Task: estimate the PBEsol result for the beryllium zinc oxide Be$_3$ZnO$_4$ [I$\bar{4}$2m] (+0.5% (001) biaxial strain).
Answer: lattice constant a 4.046 Å, lattice constant c 7.808 Å, density 4.064 g/cm³, mean distance to the nearest neighbour 1.697 Å, shortest distance from O to its first shell of neighbours 1.655 Å and longest distance from O to its first shell of neighbours 1.688 Å

Q: What does PBEsol give for ordered Sc$_{0.5}$In$_{0.5}$N [Cm] (uniaxial [100] strain of -2.4%)?
A: The lattice constant a is 13.76 Å, the lattice constant b is 3.258 Å, the lattice constant c is 6.485 Å, the density is 6.606 g/cm³, the mean distance to the nearest neighbour is 2.207 Å and the shortest distance from In to its first shell of neighbours is 2.221 Å.

Q: What does r2SCAN+D3(BJ) give for the niobium molybdenum selenide NbMo$_3$Se$_8$ [Pmm2] (uniaxial [001] strain of -1.5%)?
A: The lattice constant a is 3.358 Å, the lattice constant b is 12.89 Å, the lattice constant c is 5.707 Å, the density is 6.804 g/cm³, the mean distance to the nearest neighbour is 2.528 Å and the shortest distance from Nb to its first shell of neighbours is 2.562 Å.

Task: estimate the PBEsol result for NaAg$_4$Bi$_2$ intermetallic [R$\bar{3}$m].
Answer: lattice constant a 4.718 Å, lattice constant c 24.73 Å, density 9.117 g/cm³ and mean distance to the nearest neighbour 2.907 Å